Simulation summary

(110) WPt2Ge3 surface in Pmc2_1, orthorhombic, thickness t = 10.1 Å
functional: r2SCAN+SOC
remark: doubtful: it includes the strain energy of another functional's geometry
surface energy per unit area: 1.54 J m⁻²